When nickel adatom layer on the aluminum-terminated Ni₂Al₃(101̄1) surface (supercell area of 1.21 nm²) is calculated with rev-vdW-DF2 (remark: not checked against measurements; lies above a mixture of thinner and denser layers in rev-vdW-DF2), the E_f per adsorbate at 14.9 nm⁻² (average, referenced to bulk Ni) is -0.07 eV and the E_f per adsorbate at 16.5 nm⁻² (average, referenced to bulk Ni) is -0.04 eV. We ran rev-vdW-DF2 on an adlayer of atomic N on Al/Cu-terminated η2-CuAl(001) (axes b < c < a) (1.23 nm² cell) (remark: not checked against measurements; the surface itself rearranges; may be far too high, as forms that rebuild the surface were set aside) and found that its average formation energy per adsorbate at a coverage of 8.1 nm⁻², relative to gas-phase N₂ is -0.82 eV. We ran rev-vdW-DF2 on an adlayer of N(CH₃)₂ on Al/Cu-terminated θ-CuAl₂(101) (supercell area of 1.41 nm²) (remark: not checked against measurements) and found that its average formation energy ΔE_form per adsorbed species at 0.7 adsorbates/nm², with gaseous CH₄, NH₃ and H₂ as references is 0.79 eV, its average formation energy ΔE_form per adsorbed species at 1.4 adsorbates/nm², with gaseous CH₄, NH₃ and H₂ as references is 0.81 eV, its average formation energy ΔE_form per adsorbed species at 2.1 adsorbates/nm², with gaseous CH₄, NH₃ and H₂ as references is 0.86 eV, its average formation energy ΔE_form per adsorbed species at 2.8 adsorbates/nm², with gaseous CH₄, NH₃ and H₂ as references is 0.89 eV, its average formation energy ΔE_form per adsorbed species at 3.6 adsorbates/nm², with gaseous CH₄, NH₃ and H₂ as references is 0.99 eV and its average formation energy ΔE_form per adsorbed species at 4.3 adsorbates/nm², with gaseous CH₄, NH₃ and H₂ as references is 1.05 eV. We ran rev-vdW-DF2 on CH₃O adlayer on the Ir(100) surface (supercell area of 1.19 nm²) (remark: a forced packing, past saturation) and found that its average formation energy ΔE_form per adsorbed species at 10.9 adsorbates/nm², with gaseous CH₄, H₂O and H₂ as references is 1.40 eV.